Calculated properties

Formula  Symmetry  Case  Functional  VBM depth below vacuum [eV]
Ga2AlAs3 (gallium aluminum arsenide)  Imm2, No. 44  (010) face, 18.1 Å thick  DFT-LDA  5.17